Q: What does PBEsol give for a sheet of ordered MoS₁.₅Se₀.₅ (remark: doubtful)?
A: The ionization energy is 6.00 eV.

Task: estimate the r²SCAN result for a sheet of MnSb₂F₁₂ (+1.5% in-plane uniaxial strain perpendicular to the shortest lattice vector).
Answer: ionization energy 8.57 eV

Q: What does HSEsol give for a sheet of GaAlO3 (remark: doubtful)?
A: The ionization energy is 9.79 eV.

Q: What does HSE06@PBE give for a sheet of MoS2 (+0.8% uniaxial strain in its plane, at right angles to a shortest lattice vector)?
A: The ionization energy is 6.09 eV.